First-principles data

CsKMg2Sb2 in P4mm, #99 / PET-OMat-S+D3(BJ) (machine-learned potential) / C44: 7.51 GPa / Poisson's ratio (Hill): 0.264 / polycrystalline longitudinal elastic wave velocity v_l: 3.122 km/s / polycrystalline shear wave velocity: 1.769 km/s / Debye temperature (elastic): 181.7 K
Al4P3As in I-42m, #121 / GFN1-xTB (tight binding) / C44: 47.88 GPa / Poisson's ratio (Hill): 0.279 / Vickers hardness (empirical model): 5.442 GPa / polycrystalline longitudinal elastic wave velocity v_l: 6.630 km/s / polycrystalline shear wave velocity: 3.673 km/s / Debye temperature (elastic): 438.6 K
Hf4AlSiC2 in P-6m2 / MACE-MPA-0 (machine-learned potential) / C44: 109.8 GPa / Poisson's ratio (Hill): 0.236 / polycrystalline longitudinal elastic wave velocity v_l: 5.214 km/s / polycrystalline shear wave velocity: 3.064 km/s / Debye temperature (elastic): 400.4 K
SrLaZn2Si2 in P-3m1, #164 / MACE-MPA-0 (machine-learned potential) / C44: 34.93 GPa / Poisson's ratio (Hill): 0.210 / polycrystalline longitudinal elastic wave velocity v_l: 4.743 km/s / polycrystalline shear wave velocity: 2.873 km/s / Debye temperature (elastic): 330.8 K